First-principles data

r2SCAN+SOC predicts that a Ga-for-Zn substitution (Ga_Zn) in Cu7Zn in Fm-3m, #225 (site fraction 1/4) has a density of states within about 0.4 eV of the Fermi energy of 0.278 states/eV per atom.
r²SCAN predicts that a C-for-N substitution (C_N) (site 1 of 2) in Hf4SiN3 in P63/mmc, #194 (site fraction 1/18) (remark: doubtful: the k-mesh, or the interpolation on it, may be too coarse) has a density of states within about 0.4 eV of the Fermi energy of 0.340 states/eV per atom.
GGA-PBEsol gives an As-for-Rh substitution (As_Rh) in WRh3 in P63/mmc, #194 (site fraction 1/18) a substitutional energy of 1.2 eV.
r²SCAN predicts that a Pb-for-Ga substitution (Pb_Ga) in chalcopyrite AgGaS2 in I-42d, #122 (site fraction 1/16) has a net spin magnetisation per cell of 1 μ_B and a maximum local spin moment of 0.139 μ_B.
r²SCAN gives a Ga-for-B substitution (Ga_B) in CuHg2BSe4 in I-4, #82 (site fraction 1/5) a substitutional energy of -1.5 eV.
rMS-RPBEl gives a (10-10)-cut slab of BaSr (roughly 11 Å in thickness, outermost Ba sites occupied by Cs) a work function of 2.0 eV.
HSE03 gives Lu3ScNb4Si4 in I4mm, #107 a calculated energy gap of 0.0 eV.
r²SCAN gives Mg3ZnW4O16 in C2, #5 a harmonic average of the effective mass of holes over crystal directions of 2.447 m0 and a mixing enthalpy with respect to P2/c ZnWO4 and P2/c MgWO4 of -0.253 meV atom⁻¹.
DFT-LDA predicts that a neutral Ge monovacancy (V_Ge) in GeSiC2 in R3m, #160 (supercell of 28 atoms) (remark: doubtful: the moment doesn't fit the electron count, so bands are partly filled on this k-mesh) has a net spin magnetisation per cell of 1.73 μ_B and a maximum local spin moment of 0.383 μ_B.
DFT-LDA predicts that Pb substituting for Ga (next to 3 As and 1 P) in Ga7P4As3 in Imm2 (1 in 14) (remark: doubtful: it includes the strain energy of another functional's geometry) has a substitutional energy of 2.0 eV.
r²SCAN gives Ca2Ni2OF11 in P1, #1 (far configuration) an a-axis length of 7.378 Å, a lattice parameter b of 7.501 Å, a c lattice constant of 7.479 Å and a closest separation of the O atom pair of 3.279 Å.
GGA-PBEsol predicts that LiBa2AlS4 in P21/m, #11 (remark: without LO-TO splitting) has a highest Γ-point phonon frequency of 463 cm⁻¹.